Computed values

compound & symmetry & case & method & result \\
\hline
orthorhombic TiSi$_2$ & Cmcm, #63 & free-standing [001] NW (diameter 1.51 nm), 45 atoms per unit cell, composition Ti$_{15}$Si$_{30}$ & PBEsol on rescaled r2SCAN geometries & largest local magnetic moment on any atom 0.23 μB; lowest signed atom-resolved magnetic moment (positive along the largest moment) -0.01 μB; net magnetic moment per 45-atom cell (sum of atomic moments) 0.70 μB \\
cubic Ge & Fd$\bar{3}$m, #227 & cleavage along a (111) plane doped with Sn at Ge sites, 1 Sn per 4 primitive in-plane unit cells (planar density 1.79 × 10¹⁴ cm⁻²), electrically neutral cell, fracture plane between layers initially 2.46 Å apart & r²SCAN & largest magnetic moment on any atom after rigid separation by 2.2 Å 0.27 μB; largest local moment μ$_{max}$ in the unrelaxed, widely separated halves 0.30 μB \\